First-principles data

Task: estimate the transition-state theory on optB88-vdW//r²SCAN+rVV10 (no better than guessing on published processes) result for the initial uptake of trichloro(cyclopentadienyl)hafnium after the inhibitor butanethiol (100 Pa; a full layer wherever it stays) on bare Cu(111) surface relative to amorphous SiO<sub>2</sub> with 4.1 OH nm⁻² (precursor at 10 Pa) (remark: r2SCAN+rVV10 missed its lab check on sticking probabilities; first steps on ideal surfaces, not a film's selectivity; one patch of a glass that a learned potential made; the limits are for a further step that takes 1 s or no time; the slab has a lower form; this approach missed its lab check on selectivity; uptake on Cu(111) is rough; uptake on SiO2 may be too low).
Answer: log10 uptake-rate ratio, Cu(111) over SiO<sub>2</sub>, at 150 °C (lower bound) -41.5, log10 uptake-rate ratio, Cu(111) over SiO<sub>2</sub>, at 250 °C (lower bound) -33.7, upper bound on log10 of the uptake-rate ratio, Cu(111) to SiO<sub>2</sub>, at 150 °C -32.3 and upper bound on log10 of the uptake-rate ratio, Cu(111) to SiO<sub>2</sub>, at 250 °C -26.3